With r2SCAN, we obtain for GeInPt2Sr (space group P21/m) a D(EF) with spin-orbit interaction of 0.46 per eV per atom.
Calculations on Au3C3Hf2Ti4 (space group C2/c) with r2SCAN yield a D(EF) with spin-orbit interaction of 0.56 per eV per atom.
Calculations on Li2S2SeU (space group C2/m) with r2SCAN yield a D(EF) with spin-orbit interaction of 0.15 per eV per atom.
With r2SCAN, we obtain for Au2Se2Y7 (space group Imm2) a D(EF) with spin-orbit interaction of 0.58 per eV per atom.
Calculations on As2SeTeY4 (space group P2/m) with r2SCAN+rVV10 yield a D(EF) with spin-orbit interaction of 0.37 per eV per atom.
With r2SCAN, we obtain for Pd15Sn4Bi (space group P4/mmm) a D(EF) with spin-orbit interaction of 0.19 per eV per atom.
Calculations on TaNbMn4 (space group P-3m1) with r2SCAN yield a D(EF) with spin-orbit interaction of 0.76 per eV per atom and an atomization energy per atom with SOC of 4.54 eV per atom.
With r2SCAN, we obtain for AgAu6Sn (space group Amm2) a D(EF) with spin-orbit interaction of 0.31 per eV per atom.